Calculated properties

NiPt (No. 225), treated as non-magnetic by r2SCAN meta-GGA → average volume per atom 14.7 Å³ per atom
RuWO4N (P-421m) by r2SCAN+rVV10 → average volume per atom 11.1 Å³ per atom
Bi2Mg10Te7 (No. 36) by r2SCAN+rVV10 → average volume per atom 32.6 Å³ per atom
BaTi3Ga5 (No. 12) by r2SCAN meta-GGA → average volume per atom 20.0 Å³ per atom